Formula; Symmetry; Method; Remark; Largest atomic moment [μB]; Magnetisation [T]; Size of the spin polarisation at Fermi level [%]; Lead of parallel spins over the best other order [meV per magnetic atom]
monoclinic Nb3Mg2F15; P2/m; r2SCAN; the magnetic order is undecided; 0.80; 0.14; 100; 0.0